LDA run on willemite-II silicon nitride, neutral Nᵢ, 28-atom simulation cell, N-rich chemical potentials (remark: doubtful: it includes the strain energy of another functional's geometry) finished: formation energy = 3.9 eV
MACE-MPA-0 (machine-learned potential) run on trigonal TiSiC₂ (P3m1, trigonal), neutral Cᵢ, 36-atom supercell, referenced to the pure elements finished: formation energy = 1.3 eV